Computed values

formula; case; functional; remark; result
the reaction HCOOH* → CHOH* + O* on Ir(111) precovered with 3.9 CO per nm²; 1.03 nm² cell; optB88-vdW//rev-vdW-DF2; the same calculation in rev-vdW-DF2 missed its lab check on clean surfaces' barriers; "intrinsic activation energy of the surface step, from the adsorbed reactant 1.09 eV; Ea,rev (from separately adsorbed products) 0.74 eV; transition-state energy relative to the gas-phase reactant 0.39 eV; transition-state destabilisation relative to the clean surface, both energies referenced to the gas (positive = less stable) 0.22 eV"
the reaction Ni(tmeda)Cl2* → Ni(tmeda)Cl* + Cl* on Al/Ni-terminated NiAl(110) precovered with 5.5 C2H5 per nm²; 1.64 nm² cell, tmeda: tetramethylethylenediamine; r2SCAN+rVV10//rev-vdW-DF2; "the same calculation in rev-vdW-DF2 missed its lab check on clean surfaces' barriers; the layer has a lower arrangement that the search missed; the saddle has no imaginary mode on a rigid slab; the layer rearranges into a higher form than its reference, and a lower one may exist; the search may have missed a lower arrangement of the layer; may be bound too weakly, as this method favours another spin"; intrinsic activation energy of the surface step, from the adsorbed reactant 0.54 eV
conversion of adsorbed Rh(acac)3 into adsorbed Rh(CH3C(O)CHC(CH2)O)(acac)2 plus adsorbed H on Rh(211) covered beforehand with 4.5 Si per nm²; 1.78 nm² cell, acac: acetylacetonate; optB88-vdW//rev-vdW-DF2; the same calculation in rev-vdW-DF2 missed its lab check on clean surfaces' barriers; "intrinsic activation energy of the surface step, from the adsorbed reactant 0.66 eV; transition-state energy relative to the gas-phase reactant -2.19 eV; transition-state destabilisation relative to the clean surface, both energies referenced to the gas (positive = less stable) 0.17 eV"
SiBr3I* → SiBr2I* + Br* on the Mo/Si-terminated (110) surface of tetragonal MoSi2; -; r2SCAN+rVV10//rev-vdW-DF2; "the same calculation in rev-vdW-DF2 missed its lab check; the barrier may be too low, as DFT didn't follow the whole path"; "intrinsic activation energy of the surface step, from the adsorbed reactant 0.31 eV; transition-state energy relative to the gas-phase reactant -2.29 eV"
reaction SiH2Cl2* → SiH2Cl* + Cl* on Ni-terminated δ-Ni2Si(100) (axes b < a < c) precovered with 2.9 PF3 per nm²; 1.05 nm² cell; rev-vdW-DF2; "this method missed its lab check on clean surfaces' barriers; the layer rearranges into a higher form than its reference, and a lower one may exist; it may split as it lands; the barrier may be too low, as DFT didn't follow the whole path"; intrinsic activation energy of the surface step, from the adsorbed reactant 0.57 eV
surface reaction Al(CH3)ClI* → Al(CH3)I* + Cl* on aluminum-terminated D023-ZrAl3(110); -; r2SCAN+rVV10//rev-vdW-DF2; the same calculation in rev-vdW-DF2 missed its lab check; "intrinsic activation energy of the surface step, from the adsorbed reactant 0.15 eV; transition-state energy relative to the gas-phase reactant -1.97 eV"
surface reaction MoCl4_ads → MoCl3_ads + Cl_ads on Mo(321) with 5.4 × 10¹⁴ cm⁻² of preadsorbed Si; 1.11 nm² cell; optB88-vdW//rev-vdW-DF2; "the same calculation in rev-vdW-DF2 missed its lab check on clean surfaces' barriers; it may split as it lands"; intrinsic activation energy of the surface step, from the adsorbed reactant 0.04 eV
reaction RuCl2(CO)3* → RuCl2(CO)2* + CO* on Ru/Si-terminated CsCl-type RuSi(110) precovered with 4.1 I per nm²; 0.97 nm² cell; r2SCAN+rVV10//rev-vdW-DF2; the same calculation in rev-vdW-DF2 missed its lab check on clean surfaces' barriers; "intrinsic activation energy of the surface step, from the adsorbed reactant 1.73 eV; transition-state energy relative to the gas-phase reactant -0.23 eV"